Compound	Space group	System	Method	Remark	Result
α-quartz SiO₂	P3₂21	defect pair of a Mg substitutional on Si and a Ge substitutional on Si, charge -1, spin 1/2, about C1 symmetry, nucleus: Mg with 4 O at 1.83 to 1.97 Å, part of the defect, 1.97 Å from the atom with the most spin	DD-PBE0 on HSE06 geometries	HSE06, which gave the structure, may spread the hole too far	C_Q(²⁵Mg) 18.2 MHz; N↑ − N↓ in the atom's Voronoi cell -0.010 electrons
monoclinic HfO₂	P2₁/c	defect pair of a S substitutional on O and an In substitutional on Hf, charge 0, spin 1/2, on the O site with 3 Hf at a mean 2.08 Å, about C1 symmetry, nucleus: S with 1 In at 2.36 Å, 2 O at 2.36 to 2.62 Å and 3 Hf at 2.46 to 2.84 Å, part of the defect and with the most spin	r2SCAN on HSE06 geometries	this charge is never the stable one; the isotropic part lacks core polarization	³³S Fermi contact hyperfine coupling 55.9 MHz; ³³S axial hyperfine coupling constant b (where A∥ = a + 2b) 48.7 MHz
gaseous Cr(C6H6)⁻	-	sextet, in loosely held pieces, anion of: (benzene)chromium	ωB97M-V//ωB97X-D3(BJ)	-	electronic energy of the octet relative to the sextet 1.07 eV
amorphous oxide of Ga and Zn in the atomic ratio 2:1	-	O atom (bonded to 3 Ga at 1.86 to 1.95 Å) (the higher in coupling of 2 such), pristine structure from quench run 5	r2SCAN with semicore states	such values missed their lab check; a learned potential made the glass	electric quadrupole coupling constant C_Q of the O-17 nucleus 6.13 MHz
Al₂O₃ (amorphous, 7.2 surface OH per nm²)	-	surface Al atom (bonded to 5 O, and to N of the adsorbate; 1.9 Å below the adsorbate-free surface's top heavy atom) beside intact adsorbed EtNH2, adsorbate coverage of 0.90 per nm²	PBEsol ΔSCF on r2SCAN+rVV10 geometries	one small patch, and a learned potential made the glass; the surface is metastable, as it has a lower form; its calibration, in a metal, may not carry over	Al 2p3/2 binding energy (referenced to the vacuum level of the adsorbate-free surface, calibrated to one measured line) 79.41 eV
PdSi	Pnma	(100) surface, MnP-type structure, axes b < a < c, 16.7 Å slab, relaxed in the 1×1 cell, a corrugated cut whose sides interlock by 0.03 Å, with Pd outermost on both sides, for the Pd atom 1.92 Å below the outermost atom	r²SCAN	-	outward relaxation relative to the bulk-terminated position -0.04 angstrom; in-plane displacement from the bulk position 0.01 angstrom; QTAIM atomic charge -0.56 e; shortest palladium-silicon distance 2.394 angstrom
GaAs	-	defect pair of antisite Ga on the As sublattice and antisite Ga on the As sublattice, charge +1, spin 1/2, about Cs symmetry, nucleus: Ga with 4 As at 2.44 to 2.45 Å, 5.72 Å from the atom with the most spin, mean of 2 alike	PBEsol on HSE06 geometries	the ground state is unsure; the isotropic part lacks core polarization	⁶⁹Ga isotropic hyperfine coupling 30.5 MHz; Ga-69 dipolar hyperfine constant A_dip (A∥ = A_iso + 2A_dip) 6.79 MHz
first transition state in the aqueous cleavage of the Sc-O bond of Sc(OH)2(H2O)-OSi(OH)3 (a cluster model of a silicate of Sc) by HF with H3O⁺	-	3 further explicit waters, etchant at 1 mol/L, its parts already together, a path on which the metal first binds the new group; at this point: Sc-F forms	ωB97M-V/SMD//B3LYP-D4	-	bond order (Wiberg) of the Sc–O linkage to the departing fragment 0.74; IAO partial charge of the central Sc 1.46 e; IAO partial charge of the leaving oxygen atom -0.97 e; Wiberg bond index of the forming Sc–F bond 0.10
adsorbate-free Nb(110) surface	-	ordered monolayer of the carboxylic acid C13H26O2 (R-COOH → RCOO* + ½ H2, R = dodecyl), packing density 5.21 molecules/nm², 2 per supercell	rev-vdW-DF2	not checked against measurements	substrate workfunction (WF) before SAM deposition 4.68 eV
unsupported (111) nanosheet comprising 6 cationic layers of orthorhombic Pca21-ZrO₂	-	polar axis c, with 1 × (OH⁻ added on the positive face and H⁺ added on the negative face), doped with 1 Ti for Zr per 46 Å² cell, dopants in the outermost cation layer at the polarization's positive face	r2SCAN on r2SCAN+rVV10 geometries	not checked against measurements; sensitive to the arrangement of H	doping-induced change in the vacuum level difference (positive polar surface minus negative polar surface) 0.10 eV
fluorinated rutile SnO₂(110) surface with F coverage of 9.3 nm⁻²	-	reaction Sn* + F* + iPrOH(g) → Sn(OiPr)* + HF(g) at a top Sn atom (originally bonded to 5 O and 1 F), simulation cell with a 1.29 nm² cross-section parallel to the surface	rev-vdW-DF2//r2SCAN+rVV10	not checked against measurements; a state may be metastable; sensitive to the slab's thickness	ΔE_uptake of the ligand 0.07 eV
amorphous InGaZnO4 with 6.9 OH per nm²	-	band of the skeletal bend at N bonded to two C and Si (the highest in wavenumber of 3 such; one mode per cell) at the reacting site before the step O-SiH2(NEt2)* + H2O → O-SiH2(OH)* + HNEt2 (earlier: SiH2(NEt2)2 binds at O-H and loses NEt2 as HNEt2), 1.2 nm² cell	r2SCAN+rVV10	one small patch, and a learned potential made the glass	proportion of the band due to the named motion 65 %